DFT results

Al1 Sb1 Si1 (#156), (112̄0) plane strained biaxially by +3%
functional: hybrid DFT (HSE06)
calculated band gap: 0.31 eV